GGA-PBE gives M-fergusonite NbO4Tm a volume of 12.2 Å³ per atom. GGA-PBE gives Li6Rh3Si [P-6m2] a volume of 15.2 Å³ per atom. GGA-PBE gives BaBr4Rb2 [I-42d] a volume of 37.7 Å³ per atom. r²SCAN gives AgF6I2P [P2/m] a volume of 20.6 Å³ per atom.